DFT results

Q: What does r²SCAN give for TiPt7Si2 (I4/mmm)?
A: The per-atom electron population of the occupied Ti(3d) states is 2.7, the Ti 3d-band center vs. E_F (occupied states) is -3.27 eV, the per-atom electron population of the occupied Pt(5d) states is 9.0, the Pt 5d-band center vs. E_F (occupied states) is -4.12 eV, the per-atom electron population of the occupied Si(3p) states is 2.8 and the Si 3p-band center vs. E_F (occupied states) is -5.59 eV.